NaTl (space group P63/mmc), r2SCAN structure | DFT-PBEsol | ballistic conductance per unit area across the (0001) plane: 0.0661 ×10¹⁵ S/m² | ballistic conductance per unit area across the (10-10) plane: 0.233 ×10¹⁵ S/m² | ballistic conductance per unit area across the (11-20) plane: 0.243 ×10¹⁵ S/m² | ballistic conductance per unit area across the (10-11) plane: 0.217 ×10¹⁵ S/m²
La2BiN (space group P4/nmm), r2SCAN structure | LAK (remark: without dispersion, so weakly bound layers or chains may lie too far apart; its Fermi surface is small, so slight doping could change this greatly; it has a gap, or nearly one, in some functional, so may be no metal) | ballistic conductance per unit area across the (001) plane: 0.0112 ×10¹⁵ S/m² | ballistic conductance per unit area across the (100) plane: 0.0131 ×10¹⁵ S/m² | ballistic conductance per unit area across the (110) plane: 0.0141 ×10¹⁵ S/m² | ballistic conductance per unit area across the (101) plane: 0.0142 ×10¹⁵ S/m² | ballistic conductance per unit area across the (111) plane: 0.0148 ×10¹⁵ S/m²